{"formula": "tetragonal NaLi₂KI₄", "sg": "No. 121", "xc": "mBEEF", "formation energy [eV per atom]": -1.51}
{"formula": "orthorhombic InSe", "sg": "No. 58", "xc": "r2SCAN+rVV10", "volume [Å³ per atom]": 26.3}
{"formula": "rhombohedral MgSc₂C", "sg": "No. 166", "xc": "vdW-DF", "density of states within about 0.2 eV of the Fermi level [states/eV per atom]": 0.788, "mean Fermi velocity [10⁵ m/s]": 2.374}
{"formula": "tetragonal LaSi₂Al₂", "sg": "No. 139", "xc": "vdW-DF3-opt2", "volume [Å³ per atom]": 19.2}